| Compound | Space group | Method | Modulus of rigidity (G) [GPa] | Young's modulus [GPa] | Poisson's ratio σ | ρ [g/cm3] | Bulk modulus under hydrostatic loading [GPa] | AU |
|---|---|---|---|---|---|---|---|---|
| In2Rh4Mg2B | I4/mmm | r2SCAN | 57.2 | 151 | 0.32 | 8.56 | 142 | 0.66 |